First-principles data

We ran PBEsol on rescaled r2SCAN geometries on the Zr_Cu + C_i defect complex in Cu (Fm-3m) (periodic simulation cell of 108 sites) (remark: not checked against measurements; only an order of magnitude, with no vibrational entropy) and found that its log10 of the equilibrium pairing constant (the pairs' concentration over the product of the lone atoms', all per host atom, in dilute solution at 100 °C) is 7.2 and its log10 of the equilibrium pairing constant (the pairs' concentration over the product of the lone atoms', all per host atom, in dilute solution at 400 °C) is 4.5.

When the Ti_Al + H_i defect complex in Al (Fm-3m) (periodic simulation cell of 108 sites) is calculated with r2SCAN (remark: not checked against measurements; only an order of magnitude, with no vibrational entropy), the log10 of the equilibrium pairing constant (the pairs' concentration over the product of the lone atoms', all per host atom, in dilute solution at 100 °C) is 5.0 and the log10 of the equilibrium pairing constant (the pairs' concentration over the product of the lone atoms', all per host atom, in dilute solution at 400 °C) is 3.2.